{"compound": "dissociation of adsorbed SiH₄ into adsorbed SiH₃ and H on Br-precovered Mo(110) (6.2 Br atoms per nm²)", "system": "1.12 nm² of surface per periodic cell", "method": "rev-vdW-DF2", "Si-H distance in the transition state (breaking bond) [Å]": 2.03, "magnitude of the transition state's imaginary frequency (rigid slab) [cm-1]": 385, "net Bader charge on the adsorbate in the transition state [e]": -0.62, "zero-point correction to the forward barrier [eV]": -0.05}